missing O atom near the interface of amorphous HfO<sub>2</sub> with amorphous Al<sub>2</sub>O<sub>3</sub>, at a depth of 5.1 Å in amorphous Al<sub>2</sub>O<sub>3</sub> from interface 2, 3-fold coordinated by Al
functional: DFT-HSE06
remark: one site in one model
spin-only total magnetic moment of the supercell, charge state +1: 1 μB
shortest Al···Al separation across the vacancy, charge state +1: 2.97 angstrom
Hirshfeld spin moment of the Al atom carrying the most spin, charge state +1: 0.39 μB

extra H atom at an interstitial site near the amorphous HfO<sub>2</sub>/amorphous SiO<sub>2</sub> interface, depth of 4.0 Å in amorphous HfO<sub>2</sub> from interface 2, 1 O neighbor(s) in charge state +1, 3 Hf neighbor(s) in charge state -1
functional: DFT-HSE06
remark: one site in one model; its depth differs with its charge
spin-only total magnetic moment of the supercell, charge state -1: 0.00 μB
d(H–Hf), shortest bond of the H atom, q = -1: 1.903 angstrom
IAO charge on the hydrogen atom (q = -1): -0.25 e

a C dangling bond (backed by three Si, a C adatom over a second-layer C) near the interface of SiO2 on the polar faces of 4H-SiC (model 2), 0.4 Å into the amorphous SiO2 from interface 1, the Si face, (0001), of 4H-SiC against SiO2
functional: DFT-HSE06
remark: one site in one model
spin-only total magnetic moment of the supercell, charge state 0: 1 μB
d(C–Si), shortest bond of the C atom, q = 0: 1.987 angstrom
IAO charge on the carbon atom (q = 0): -0.68 e
Hirshfeld spin moment of the C atom carrying the most spin, charge state 0: 0.69 μB

O-deficient site (V_O) with added N close to the a-HfO<sub>2</sub>/a-In<sub>3</sub>GaZn<sub>2</sub>O<sub>8</sub> interface, d<sub>int</sub> = 0.5 Å (in a-In<sub>3</sub>GaZn<sub>2</sub>O<sub>8</sub>, from interface #1)
functional: DFT-HSE06
remark: one site in one model
spin-only total magnetic moment of the supercell, charge state -1: 0.00 μB
d(N–Ga), shortest bond of the N atom, q = -1: 1.833 angstrom
IAO charge on the nitrogen atom (q = -1): -1.12 e

an O vacancy with added N near the interface of amorphous HfO2 on amorphous InGaZn4O7, 2.7 Å into the amorphous InGaZn4O7 from interface 1
functional: DFT-HSE06
remark: one site in one model
spin-only total magnetic moment of the supercell, charge state +2: 1 μB
d(N–O), shortest bond of the N atom, q = +2: 1.358 angstrom
IAO charge on the nitrogen atom (q = +2): -0.70 e
Hirshfeld spin moment of the N atom carrying the most spin, charge state +2: 0.65 μB

interstitial O near the SiO<sub>2</sub>/Si(110) interface, 0.3 Å from interface 1 into the Si, q = +2: bonded to 3 Si, q = 0: bonded to 2 Si
functional: DFT-HSE06
remark: one site in one model
spin-only total magnetic moment of the supercell, charge state 0: 0.00 μB
d(O–Si), shortest bond of the O atom, q = 0: 1.616 angstrom
IAO charge on the oxygen atom (q = 0): -0.89 e

H-adatom-decorated Re_Mo in isolated 1L 2H-MoSe<sub>2</sub>
functional: DFT-HSE06
remark: the same atoms are lower as another defect; such sites, shapes and spins missed their lab check
net magnetic moment from spin at q = +2: 0.0 μB
d<sub>min</sub>(Re–Se) in charge state +2: 2.49 angstrom
Bader charge of the Re atom in charge state +2: 0.68 e
d<sub>min</sub>(H–Se) in charge state +2: 1.67 angstrom
vertical height of H above the outermost atomic layer of the monolayer, charge state +2: 0.16 angstrom
Bader charge of the H atom in charge state +2: -0.06 e

O-deficient site (V_O) with added N close to the a-Al<sub>2</sub>O<sub>3</sub>/a-InGaZn<sub>4</sub>O<sub>7</sub> interface, d<sub>int</sub> = 1.0 Å (in a-InGaZn<sub>4</sub>O<sub>7</sub>, from interface #1)
functional: DFT-HSE06
remark: one site in one model
spin-only total magnetic moment of the supercell, charge state -1: 0.00 μB
d(N–Ga), shortest bond of the N atom, q = -1: 1.899 angstrom
IAO charge on the nitrogen atom (q = -1): -1.09 e